crystal, symmetry, case, method, remark, result
alpha-quartz silicon(IV) oxide, "P3₂21, no. 154", "Nb at the Si position, charge -1, spin 1, about C2 symmetry, nucleus: Si with 4 O at 1.58 to 1.63 Å, 3.17 Å from the atom with the most spin, mean of 2 alike", hybrid DFT (HSE06), -, net spin on the atom (in its Voronoi cell) 0.003 electrons; net s spin on the atom (in its PAW sphere) 0.002 electrons; net p spin on the atom (in its PAW sphere) 0.002 electrons; net d spin on the atom (in its PAW sphere) 0.001 electrons
4H-carborundum, -, "C vacancy, 4H polytype, charge -1, spin 1/2, on the quasi-cubic site of C, about Cs symmetry, nucleus: Si with 3 C at 1.88 to 1.93 Å, with the most spin, mean of 2 alike", PBEsol on HSE06 geometries, -, net spin on the atom (in its Voronoi cell) 0.209 electrons
Si (elemental silicon), -, "Cd interstitial defect, charge +1, spin 1/2, about Td symmetry, nucleus: Si with 4 Si at 2.35 Å, 9.73 Å from the atom with the most spin, mean of 12 alike", hybrid DFT (HSE06), this charge is never the stable one; probably depends on the cell's size, net spin on the atom (in its Voronoi cell) 0.005 electrons; net p spin on the atom (in its PAW sphere) 0.001 electrons
beta-trisilicon tetranitride, -, "C interstitial defect, charge 0, spin 1, about Cs symmetry, nucleus: Si with 3 N at 1.71 to 1.74 Å and 1 C at 1.86 Å, 2.35 Å from the atom with the most spin", PBEsol on HSE06 geometries, -, net spin on the atom (in its Voronoi cell) 0.060 electrons
monoclinic HfO2, P21/c, "N on O's site next to N on O's site, charge +2, spin 1, on the O site with 3 Hf at a mean 2.08 Å and the O site with 3 Hf at a mean 2.08 Å, about C1 symmetry, nucleus: Hf with 5 O at 2.01 to 2.16 Å and 2 N at 2.22 to 2.35 Å, 2.22 Å from the atom with the most spin", PBEsol on HSE06 geometries, -, net spin on the atom (in its Voronoi cell) 0.090 electrons
monoclinic zirconium(IV) oxide, "P2₁/c, no. 14", "O vacancy, charge +1, spin 1/2, on the O site with 3 Zr at a mean 2.09 Å, about C1 symmetry, nucleus: O with 4 Zr at 2.10 to 2.28 Å, 4.98 Å from the atom with the most spin", r²SCAN on HSE06 geometries, -, net spin on the atom (in its Voronoi cell) 0.009 electrons
AlN (aluminium nitride), -, "N vacancy, charge +2, spin 1/2, about C3v symmetry, nucleus: Al with 4 N at 1.87 to 1.92 Å, 2.97 Å from the atom with the most spin, mean of 6 alike", PBEsol on HSE06 geometries, -, net spin on the atom (in its Voronoi cell) 0.003 electrons
ordered Hf₀.₅Zr₀.₅O₂, "Pc, no. 7", "O vacancy complexed with Al at the Hf position, polar orthorhombic phase, Hf and Zr in alternate (001) planes, charge +2, spin 1/2, on the O site with 2 Hf and 2 Zr at a mean 2.19 Å, about C1 symmetry, nucleus: Hf with 7 O at 2.05 to 2.29 Å, 3.75 Å from the atom with the most spin", hybrid DFT (HSE06), -, net spin on the atom (in its Voronoi cell) -0.001 electrons; net d spin on the atom (in its PAW sphere) -0.001 electrons
InGaZnO4, P2/m, "F on O's site next to interstitial F, Ga and Zn ordered in rows, charge +1, spin 1/2, on the O site with 2 Ga and 2 Zn at a mean 1.99 Å, about C1 symmetry, nucleus: Ga with 5 O at 1.89 to 2.09 Å, 3.5 Å from the atom with the most spin", r²SCAN on HSE06 geometries, -, net spin on the atom (in its Voronoi cell) -0.002 electrons